DFT results

[r2SCAN] cubic Sc3SnB (#221): magnetic moment per atom = 0.00 μ_B/atom